adsorbed H on the Cl-saturated Si(111) surface, one Cl per surface Si atom, areal density of adsorbates: 0.87 nm⁻² by HSE06-D3//r²SCAN+rVV10 (remark: not checked against measurements; at best metastable, as a reacted form is lower in r2SCAN+rVV10; a bond of the surface opens) => adsorption energy (negative if bound) -0.45 eV, adsorption energy (against half a free H2 molecule) 1.81 eV
gaseous NiCl(OH)⁻, doublet, anion of: chloro(hydroxo)nickel by ωB97X-D3(BJ) => Ni-Cl distance 2.164 Å, Ni-O distance 1.825 Å, Cl-Ni-O angle 178 degrees
amorphous InGaZnO$_4$, O atom (of a hydroxyl; neighbours Ga at 1.88 Å (which has 4 O), Zn at 2.06 Å (5 O); H at 0.992 Å; 0.99 Å from the defect) at interstitial H (charge +1; as a hydroxyl; nearest metals Zn at 2.3 Å, Ga at 2.4 Å, Zn at 2.8 Å, In at 3.0 Å and Ga at 3.1 Å), 1 eV smearing, energy calibration from the experimental ZnO peak position by r²SCAN with a full core hole (remark: not checked against measurements; a learned potential made the glass; the structure isn't a minimum in HSE06; includes a lasting rearrangement of the glass) => peak cross-section of the O K-edge absorption (1st of 3 peaks) 0.95 Mb, peak cross-section of the O K-edge absorption (2nd of 3 peaks) 1.43 Mb, peak cross-section of the O K-edge absorption (3rd of 3 peaks) 1.17 Mb
superlattice built from repeated rutile TiO$_2$/HfO$_2$ (100) bilayers, 2 and 2 cation planes in turn, stress-free, space group Pc, the ideal rutile cell's axes, single domain at 0 K and fixed strain by GGA-PBEsol (remark: the same calculation in r2SCAN+rVV10 missed its lab check; the cell is polar, so this may be a frozen ferroelectric's response; undoped rutile TiO2 comes out much too soft) => lowest principal static permittivity 32.1, middle principal static permittivity 37.9, highest principal static permittivity 43.6
layer of adsorbed CH$_3$C on Si-terminated TiSi(210) (lattice parameters b < c < a), 0.97 nm² of surface per periodic cell by rev-vdW-DF2 => work function (1.0 per nm²) 4.30 eV, mean Bader charge per adsorbate (1.0 per nm²) -1.35 e, work function (2.1 per nm²) 4.07 eV, mean Bader charge per adsorbate (2.1 per nm²) -1.36 e, work function (3.1 per nm²) 3.80 eV, mean Bader charge per adsorbate (3.1 per nm²) -1.38 e
clean (10-10)-oriented AlN surface, C atom (bonded to H and 2 C; C-C 1.39 Å) of intact adsorbed pyridine, adsorbed at an areal density of 1.08/nm² by PBEsol ΔSCF on r²SCAN+rVV10 geometries (remark: its lab check passed, but had no case like this; less sure, as electrons probably drifted into a level that the hole pulls down) => core-level C 1s binding energy (from the vacuum level of the adsorbate-free surface, calibrated to one measured line) 291.10 eV
gaseous Ru(CO)4(PF3), name: tetracarbonyl(trifluorophosphine)ruthenium by PBE0-D3(BJ)//ωB97X-D3(BJ) (remark: not checked against measurements) => vertical ionization energy 8.54 eV, adiabatic ionization energy 7.59 eV, adiabatic electron affinity 0.93 eV, anion vertical detachment energy 2.33 eV
Si$_2$N$_2$O (amorphous, surface groups per nm²: 1.7 NH$_2$, 3.4 OH, 3.4 NH), etch step (*NH)2(*O)Si(OH) + HF(g) + H2O(g) → (*NH)(*O)SiF(OH) + *NH2 + H2O(g) (HF breaking the Si-N back bond, with H2O as the proton's relay), cleavage of the 1.73 Å bond of the Si initially coordinated by O at 1.62 and 1.66 Å and N at 1.70 and 1.73 Å, cell area 1.18 nm² by transition-state theory on RPBE//r²SCAN+rVV10 (remark: r2SCAN+rVV10 missed its lab check on barriers; its edge-sharing tetrahedra may be unusually reactive; one patch of a glass that a learned potential made; one site of one small amorphous model; the surface is metastable, as it has a lower form) => log10 of the rate constant of crossing the barrier in s⁻¹ (from the adsorbed state, 25 °C) -12.7, log10 of the rate constant of crossing the barrier in s⁻¹ (from the adsorbed state, 250 °C) -2.6, log10 of the rate constant of crossing the barrier in s⁻¹ (from the adsorbed state, 600 °C) 2.8
the reaction CH2NC* → CHNC* + H* on Co/Si-terminated CoSi(100) by harmonic transition-state theory on rev-vdW-DF2 (remark: this method missed its lab check on barriers) => log10 of the forward rate constant in s⁻¹ (200 °C) 9.1, log10 of the forward rate constant in s⁻¹ (300 °C) 9.8, log10 of the forward rate constant in s⁻¹ (400 °C) 10.2, log10 of the backward rate constant in s⁻¹ (300 °C, per site at unit coverages) 11.8
the reaction CH2CH* → CH2* + CH* on Al-terminated RuAl(100) by rev-vdW-DF2 (remark: this method missed its lab check) => activation barrier from the adsorbed reactant 1.96 eV
the Σ17 (334)[1-10] symmetric tilt grain boundary in fcc Al by LAK + Landauer transport (remark: the same calculation in r2SCAN missed its lab check) => specific resistance 0.343 fΩ m², mean electron reflection probability 32.0 %, Landauer conductance per area 0.9325 ×10¹⁵ S/m²
polar orthorhombic Hf$_{0.5}$Zr$_{0.5}$O$_2$ (space group 29) with cation-site Zn at 6.25% and compensating O vacancies on 3.12% of the O sublattice, zero stress, single Hf$_{15}$Zr$_{15}$Zn$_2$O$_{62}$ SQS, homogeneous polarization switching via the tetragonal phase by r²SCAN+rVV10 => mean travel of the anions relative to the cations 0.497 Å, effective charge of an anion over its travel -1.97 e
α-quartz SiO$_2$ (P3$_2$21, No. 154), pair made of boron incorporated on the silicon sublattice and an oxygen-site vacancy (BSi–VO), charge 0, spin 1/2, about C1 symmetry, nucleus: O with 1 B at 1.36 Å and 1 Si at 1.61 Å, 3.95 Å from the atom with the most spin by DD-PBE0 on HSE06 geometries => isotropic ¹⁷O hyperfine coupling a -3.57 MHz, axial ¹⁷O hyperfine coupling b (A∥ = a + 2b) -1.04 MHz, quadrupole coupling eQVzz/h of ¹⁷O -6.49 MHz, net spin on the atom (in its Voronoi cell) 0.013 electrons
Al at the symmetric [1-210] tilt grain boundary with (10-13) boundary plane in hcp Ru, area per solute atom of 0.67 nm² by GGA-PBEsol (remark: only its sign in r2SCAN was checked against measurements) => Rice-Wang change in the work of separation per solute atom (negative if embrittling) (solute at its most stable site on either fracture surface) -0.84 eV
(001)-oriented ferroelectric BaTiO$_3$ film (P4mm) sandwiched between short-circuited TiC(001) electrodes, 16 cation planes thick, ending in TiO2 below and BaO above, rock-salt TiC strained to fit the film, abrupt single-domain model by r²SCAN+rVV10 (remark: not checked against measurements; the electrode is strained by up to 8.2%) => energy difference between the polarities (polarized up minus down) 0.50 J/m²
an isolated pair of neutral B and C atoms, lowest electronic state found, relative to the separate atoms by scalar-relativistic MP2 (remark: not checked against measurements) => interaction energy (0.25 Å apart) 505.6 eV, interaction energy (0.3 Å apart) 336.5 eV, interaction energy (0.35 Å apart) 233.5 eV, interaction energy (0.4 Å apart) 168.2 eV, interaction energy (0.45 Å apart) 125.3 eV, interaction energy (0.5 Å apart) 95.99 eV
gaseous W(vinyl)Cl5, name: pentachloro(vinyl)tungsten by ωB97M-V without VV10//ωB97X-D3(BJ) => dipole moment 2.12 D
hydrogenated amorphous silicon carbide (SiC:H) with 42% H (modelled as Si40C44H60), reaction Si-CH3 + H2O → Si-OH + CH4 of one molecule with one Si-CH3 bond, at one 1.89 Å bond picked as typical, with the attacked Si bonded to 4 C, and the leaving C to 3 H and 1 Si at angles of 104°, 109° and 122° to the bond by rev-vdW-DF2 on r²SCAN+rVV10 geometries (remark: the same calculation in r2SCAN+rVV10 missed its lab check on reaction energies; the glass is a bond-switching model) => reaction energy (from the free gas and the empty glass, with the by-product removed to the gas, negative if favourable) -1.21 eV
AuAl$_2$ (Fm-3m, No. 225), neutral gold-site vacancy (VAu), μ_Au taken from the elemental phase by RPBE on rescaled r²SCAN geometries (remark: not checked against measurements) => defect formation energy 2.63 eV
SiMe3(NMe2) adsorbed on Ge(100)-(2×1), with one OH and one H on each dimer, and every OH on the same side of the row, coverage 0.78 per nm², intact by HSE06-D3//r²SCAN+rVV10 (remark: not checked against measurements) => adsorption energy (negative if bound) -0.87 eV
an isolated pair of neutral Be and Sn atoms, lowest electronic state found, relative to the separate atoms by scalar-relativistic CCSD(T) (remark: not checked against measurements) => interaction energy (0.9 Å apart) 65.24 eV, interaction energy (1 Å apart) 43.16 eV, interaction energy (1.1 Å apart) 29.38 eV, interaction energy (1.2 Å apart) 20.36 eV, interaction energy (1.3 Å apart) 14.21 eV, interaction energy (1.4 Å apart) 9.898 eV
vapor-phase InF(OH)$_2$ splitting into neutral InF(OH) and OH fragments by CCSD(T)//ωB97X-D3(BJ) (remark: not checked against measurements) => bond dissociation energy at 0 K 3.56 eV
amorphous indium gallium zinc oxide with an atomic ratio of In:Ga:Zn = 2:1:1, O atom (bonded to 1 In and 2 Ga; 2.80 Å from the defect) at an O vacancy holding one H (charge -1; as H on metal; the missing O was bonded to 1 Ga and 2 Zn; nearest metals Zn at 1.6 Å, Ga at 1.6 Å, Zn at 2.2 Å, Zn at 2.6 Å and In at 3.3 Å) by HSE06 on r²SCAN geometries (remark: such values missed their lab check; a learned potential made the glass; the structure isn't a minimum in HSE06; it may ionize in a larger cell; metals trap two of the electrons, and in HSE06 such forms are almost never as stable as charge +1) => quadrupole coupling C_Q of ¹⁷O 5.53 MHz
gas-phase dissociation ZnCl2(NMe3)⁺ (in loosely held pieces) → ZnCl2⁺ + NMe3 by ωB97M-V//ωB97X-D3(BJ) (remark: not checked against measurements) => dissociation energy at 0 K 4.31 eV
isolated neutral Li–Mg atom pair, lowest-energy electronic state found by scalar-relativistic r²SCAN => highest occupied orbital energy (2 Å apart) -2.65 eV, highest occupied orbital energy (2.2 Å apart) -2.92 eV, highest occupied orbital energy (2.4 Å apart) -2.95 eV, highest occupied orbital energy (2.6 Å apart) -3.00 eV
unsupported (100) nanosheet comprising 8 cationic layers of t-HfO$_2$ (P42/nmc), indexing cell: 3.6 × 3.6 × 5.2 Å, surface substitution: O → 2 F, count on each face: 1 per 37 Å² cell by LDA on r²SCAN+rVV10 geometries (remark: not checked against measurements; it may have no barrier to the lower form; only metastable) => surface energy (mean of both faces, relative to the crystal and free HF and H2O at 0 K) 0.54 J/m2, energy relative to the bulk monoclinic (P21/c) phase and free HF and H2O at 0 K 269.0 meV per cation, magnitude of the difference between its faces' vacuum levels 0.59 eV
gaseous Ti(SH)3⁻, anion of: tris(sulfanyl)titanium by ωB97M-V//ωB97X-D3(BJ) => ground-state spin multiplicity 3
gaseous GaMe(vinyl), name: methyl(vinyl)gallium by binary-encounter-Bethe (BEB) theory on Hartree-Fock orbitals with an ωB97M-V threshold (remark: not checked against measurements) => electron-impact ionization rate coefficient (Maxwellian electrons, kT = 2 eV) 7.2e-16 m³/s, electron-impact ionization rate coefficient (Maxwellian electrons, kT = 3 eV) 4e-15 m³/s, electron-impact ionization rate coefficient (Maxwellian electrons, kT = 5 eV) 2e-14 m³/s, electron-impact ionization rate coefficient (Maxwellian electrons, kT = 10 eV) 8.8e-14 m³/s
the intermediate in the aqueous oxidation of the Si-Si bond of SiH3-SiH3 (a cluster model of silicon) by HO2⁻, 3 further explicit waters, etchant at 1 mol/L, multistep oxidation; at this point: with the bond whole by ωB97M-V/SMD//B3LYP-D4 => Si-Si Wiberg bond order (bond to the leaving group) 0.98, intrinsic atomic orbital charge on the central Si 0.34 e, intrinsic atomic orbital charge on the leaving Si 0.50 e
•N=Si2 center near the Si$_3$N$_4$ interface with polar GaN surfaces, 2.4 Å into the amorphous Si3N4 from interface 2, the N face, (000-1), of GaN against Si3N4, total charge 0, reaction: N-H + H′2 → N-H′ + HH′ by RPBE (remark: one path at one site in one model; an end point may not be fully relaxed; the path dips below its start; not checked against measurements) => energy of the initial state relative to the neutral passivated site alone and H2 in the gas 0.83 eV
a single W adatom on W(110) with Mg in a quarter of its top layer by r²SCAN+rVV10 (remark: not checked against measurements; the added element's arrangement is assumed) => hopping diffusion barrier in the easiest direction 2.746 eV, barrier for exchange with a surface atom 2.526 eV
LiMg$_2$Ga (Fm-3m, No. 225) by RPBE + Boltzmann transport with electron-phonon scattering (remark: the same calculation in r2SCAN missed its lab check on Hall coefficients for a constant mean free path) => ordinary weak-field Hall coefficient at 295 K (negative if electron-like) 3.09 ×10⁻¹⁰ m³/C, phonon-limited Hall mobility at 295 K 13 cm²/(V s)